First-principles data

polar o-HfO2 with 12.5% of the cations replaced by Sc and 3.12% of the O sites left vacant as compensation, (111)-oriented film, ε = +2% (biaxial), one Hf28Sc4O62 special quasirandom structure, monodomain, x1 along the long cell axis, x3 along P referenced to fluorite; DFT (PBEsol) (remark: not checked against measurements); out-of-plane d33,f of a substrate-clamped film 0.52 pm/V
Gd-doped wurtzite GaN with Gd on 16.7% of cation sites, (0001) film, -3% epitaxial strain, one Ga40Gd8N48 SQS supercell, single-domain state; DFT-LDA (remark: the same calculation in r2SCAN+rVV10 missed its lab check); out-of-plane d33,f of a substrate-clamped film 1.67 pm/V
polar o-Hf0.5Zr0.5O2 with 3.12% of the cations replaced by Sr and 1.56% of the O sites left vacant as compensation, (001)-oriented film, ε = -2% (biaxial), one Zr16Hf15SrO63 special quasirandom structure, monodomain, x1 along the long cell axis, x3 along P referenced to fluorite; DFT (PBEsol) (remark: not checked against measurements); out-of-plane d33,f of a substrate-clamped film -2.25 pm/V
Y-doped wurtzite Al0.75Sc0.25N with Y on 8.33% of cation sites, (0001) film, -2% epitaxial strain, one Al32Sc12Y4N48 SQS supercell, single-domain state; DFT-LDA (remark: the same calculation in r2SCAN+rVV10 missed its lab check); out-of-plane d33,f of a substrate-clamped film 8.38 pm/V
polar o-ZrO2 with 6.25% of the cations replaced by Sc and 1.56% of the O sites left vacant as compensation, (111)-oriented film, ε = -1% (biaxial), one Zr30Sc2O63 special quasirandom structure, monodomain, x1 along the long cell axis, x3 along P referenced to fluorite; DFT (PBEsol) (remark: not checked against measurements); out-of-plane d33,f of a substrate-clamped film -2.11 pm/V
polar orthorhombic (Pca21) ZrO2, single-domain (111) epitaxial film at -1% in-plane biaxial strain, 1 ∥ long axis, 3 ∥ polarization defined relative to the fluorite phase; r²SCAN+rVV10 (remark: not checked against measurements); out-of-plane d33,f of a substrate-clamped film -2.88 pm/V
polar o-HfO2 with 6.25% of the cations replaced by Sc and 1.56% of the O sites left vacant as compensation, (111)-oriented film, ε = -3% (biaxial), one Hf30Sc2O63 special quasirandom structure, monodomain, x1 along the long cell axis, x3 along P referenced to fluorite; DFT-LDA (remark: not checked against measurements); out-of-plane d33,f of a substrate-clamped film -2.62 pm/V
polar o-HfO2 with 12.5% of the cations replaced by Y and 3.12% of the O sites left vacant as compensation, (111)-oriented film, ε = 0% (biaxial), one Hf28Y4O62 special quasirandom structure, monodomain, x1 along the long cell axis, x3 along P referenced to fluorite; DFT-LDA (remark: not checked against measurements); out-of-plane d33,f of a substrate-clamped film 0.80 pm/V
polar o-HfO2 with 6.25% of the cations replaced by Al and 1.56% of the O sites left vacant as compensation, (111)-oriented film, ε = 0% (biaxial), one Hf30Al2O63 special quasirandom structure, monodomain, x1 along the long cell axis, x3 along P referenced to fluorite; DFT (PBEsol) (remark: not checked against measurements); out-of-plane d33,f of a substrate-clamped film -3.80 pm/V
polar orthorhombic (Pca21) HfO2 with Nd on 6.25% of the cation sites and compensating vacancies on 1.56% of the O sites, (001) film at -2% biaxial strain, one quasi-random Hf30Nd2O63 cell, single domain, axis 1 the long one and 3 along the polarization as counted from fluorite; r2SCAN meta-GGA (remark: not checked against measurements); out-of-plane d33,f of a substrate-clamped film -2.08 pm/V
wurtzite GaN with In on 33.3% of the cation sites, (0001) film at -3% biaxial strain, one quasi-random Ga32In16N48 cell, single domain; r2SCAN meta-GGA (remark: the same calculation in r2SCAN+rVV10 missed its lab check); out-of-plane d33,f of a substrate-clamped film 1.42 pm/V
polar o-phase (Pca21) HfO2 containing uncompensated O vacancies at a site concentration of 1.56%, Hf32O63 supercell, -2% biaxial strain in the (111) film plane, monodomain, long axis in direction 1 and fluorite-referenced polarization in direction 3; DFT-LDA (remark: not checked against measurements); out-of-plane d33,f of a substrate-clamped film -2.13 pm/V
Si-doped polar orthorhombic HfO2 (Pca2₁) with Si on 6.25% of cation sites, (111)-oriented film, ε = +2% (biaxial), one Hf30Si2O64 special quasirandom structure, monodomain, x1 along the long cell axis, x3 along P referenced to fluorite; r²SCAN+rVV10 (remark: not checked against measurements; the polar phase is strongly distorted); out-of-plane d33,f of a substrate-clamped film -0.27 pm/V
B-doped wurtzite GaN with B on 16.7% of cation sites, (0001) film, -3% epitaxial strain, one Ga40B8N48 SQS supercell, single-domain state; r2SCAN meta-GGA (remark: the same calculation in r2SCAN+rVV10 missed its lab check); out-of-plane d33,f of a substrate-clamped film -0.67 pm/V
Gd-doped wurtzite GaN with Gd on 33.3% of cation sites, (0001) film, -1% epitaxial strain, one Ga32Gd16N48 SQS supercell, single-domain state; r²SCAN+rVV10 (remark: this method missed its lab check); out-of-plane d33,f of a substrate-clamped film 5.57 pm/V
La-doped wurtzite AlN with La on 8.33% of cation sites, (0001) film, +3% epitaxial strain, one Al44La4N48 SQS supercell, single-domain state; r²SCAN+rVV10 (remark: this method missed its lab check); out-of-plane d33,f of a substrate-clamped film 8.13 pm/V
wurtzite ZnO with Mg on 16.7% of the cation sites, (0001) film at +3% biaxial strain, one quasi-random Zn40Mg8O48 cell, single domain; DFT-LDA (remark: the same calculation in r2SCAN+rVV10 missed its lab check); out-of-plane d33,f of a substrate-clamped film 12.98 pm/V
Ti-doped polar orthorhombic HfO2 (Pca2₁) with Ti on 12.5% of cation sites, (111)-oriented film, ε = -2% (biaxial), one Hf28Ti4O64 special quasirandom structure, monodomain, x1 along the long cell axis, x3 along P referenced to fluorite; DFT (PBEsol) (remark: not checked against measurements); out-of-plane d33,f of a substrate-clamped film -2.37 pm/V
wurtzite AlN with Sc on 27.1% of the cation sites, (0001) film at -1% biaxial strain, one quasi-random Al35Sc13N48 cell, single domain; r2SCAN meta-GGA (remark: not checked against measurements); out-of-plane d33,f of a substrate-clamped film 6.85 pm/V
polar o-phase (Pca21) Hf0.5Zr0.5O2 containing uncompensated O vacancies at a site concentration of 1.56%, (111)-oriented film, ε = -2% (biaxial), one Hf16Zr16O63 special quasirandom structure, monodomain, x1 along the long cell axis, x3 along P referenced to fluorite; r²SCAN+rVV10 (remark: not checked against measurements); out-of-plane d33,f of a substrate-clamped film -3.80 pm/V
polar orthorhombic (Pca21) ZrO2 with Ge on 6.25% of the cation sites, (001) film at +1% biaxial strain, one quasi-random Zr30Ge2O64 cell, single domain, axis 1 the long one and 3 along the polarization as counted from fluorite; DFT (PBEsol) (remark: not checked against measurements); out-of-plane d33,f of a substrate-clamped film -5.71 pm/V
polar orthorhombic (Pca21) Hf0.5Zr0.5O2, (101)-oriented film, ε = +3% (biaxial), one Hf16Zr16O64 special quasirandom structure, monodomain, x1 along the long cell axis, x3 along P referenced to fluorite; r²SCAN+rVV10 (remark: not checked against measurements; functionals disagree widely); out-of-plane d33,f of a substrate-clamped film -2.18 pm/V
B-doped wurtzite Al0.67Sc0.33N with B on 8.33% of cation sites, (0001) film, +3% epitaxial strain, one Al28Sc16B4N48 SQS supercell, single-domain state; r2SCAN meta-GGA (remark: the same calculation in r2SCAN+rVV10 missed its lab check; functionals disagree widely); out-of-plane d33,f of a substrate-clamped film 21.90 pm/V
polar orthorhombic (Pca21) Hf0.5Zr0.5O2 with La on 6.25% of the cation sites and compensating vacancies on 1.56% of the O sites, (001) film at +1% biaxial strain, one quasi-random Hf15Zr15La2O63 cell, single domain, axis 1 the long one and 3 along the polarization as counted from fluorite; r²SCAN+rVV10 (remark: not checked against measurements); out-of-plane d33,f of a substrate-clamped film -5.33 pm/V